Simulation summary

- trigonal HfSeTe3Zr (space group P3m1), bromine replacing tellurium (site 2 of 6), 1 of 18 replaced: PBE+D3(BJ) lattice constant a 3.825 Å, lattice constant c 25.83 Å, mean distance from the doped site to its 3 nearest neighbours 2.798 Å, change in volume per atom 0.029 %
- hexagonal CHf2N3Zr2 (space group P-6m2): PBEsol lattice constant a 3.193 Å, lattice constant c 11.20 Å